We ran r2SCAN meta-GGA on orthorhombic B2 Ir2 La1 (Fddd) and found that its magnitude of the B quadrupole coupling constant is 1.12 MHz and its highest pure quadrupole resonance frequency of boron is 0.636 MHz. We ran r2SCAN meta-GGA on rhombohedral Mn1 Ru4 Si2 V1 (R-3m) and found that its avg. Bader vol. (V) is 8.5 Å3, its avg. Bader vol. (Mn) is 9.3 Å3, its avg. Bader vol. (Ru) is 15.7 Å3 and its avg. Bader vol. (Si) is 11.0 Å3. We ran r2SCAN meta-GGA on orthorhombic Al2 Ca3 Zn9 (Immm) and found that its Vzz(Al) is -1.22 ×10²¹ V/m², its ηQ(Al) is 0.67, its magnitude of the Al quadrupole coupling constant is 4.34 MHz and its highest pure quadrupole resonance frequency of aluminum is 1.21 MHz. We ran r2SCAN with spin–orbit coupling on rhombohedral As2 Cu1 K5 (R-3m) and found that its spin-splitting energy ΔE (VB) is 0.00 meV, its spin-splitting coefficient αVB is 0.00 eV Å, its spin splitting ΔCB is 0.00 meV and its k-linear conduction-band spin-splitting coefficient is 0.00 eV Å. We ran r2SCAN meta-GGA on MgPd6Cu2 (P-3m1) and found that its maximum ρλ over the transport axes is 15.6 ×10⁻¹⁶ Ω m². We ran r2SCAN meta-GGA on tetragonal Am1 Li2 O4 Si1 (I-42m) and found that its energy above the convex hull is 10 meV/atom, its atomization energy per atom is 5.44 eV per atom, its D_calc is 6.46 g/cc and its spin-orbit-corrected formation energy per atom is -2.736 eV per atom. We ran r2SCAN meta-GGA on orthorhombic Mg5 Nd1 Ni1 (Cmcm) and found that its electronic density of states at the Fermi level N(EF) is 0.40 per eV per atom. We ran r2SCAN meta-GGA on BaPd3Sb2 (C2/m) and found that its avg. Bader vol. (Ba) is 28.0 Å3, its avg. Bader vol. (Pd) is 20.1 Å3 and its avg. Bader vol. (Sb) is 26.6 Å3. We ran r2SCAN+U on MnNb3O8 (Cm) and found that its minimum niobium–oxygen bond distance d_min is 1.77 Å and its minimum manganese–oxygen bond distance d_min is 2.01 Å. When trigonal Al1 C1 Cr1 V1 (P-3m1) is calculated with r2SCAN meta-GGA, the mean atomic volume is 11.6 A^3/atom. When monoclinic H4 K2 N2 O2 Si1 (P21/c) is calculated with r2SCAN meta-GGA, the minimum nitrogen–hydrogen bond distance d_min is 1.01 Å, the minimum silicon–oxygen bond distance d_min is 1.61 Å and the minimum potassium–oxygen bond distance d_min is 2.71 Å. We ran r2SCAN meta-GGA on WMo3B4 (Imm2) and found that its unscreened Drude plasma energy is 5.58 eV, its smallest principal value of unscreened ħω_p is 4.77 eV, its plasmonic quality factor −ε1/ε2 at 633 nm is 0.22, its total solar absorptance of an opaque surface is 35 %, its visible transmittance T_vis at a film thickness of 10 nm is 17 % and its hyperbolic bandwidth is 0.00 eV.